La1 Ni2 Sb1 Sn1 [#129], 119Sn Mössbauer parameters
functional: r2SCAN meta-GGA
δ_IS (Sn, rel. to CaSnO3 or SnO2): 1.68 mm/s
electric quadrupole splitting at the tin nucleus: -0.12 mm/s
Sn-site V_zz: 1.42 ×10²¹ V/m²
Sn-site field-gradient asymmetry parameter: 0.00

Li1 O4 Si1 Y1 [#62]
functional: r2SCAN meta-GGA
E(VB) − E(VB−1): 0.00 eV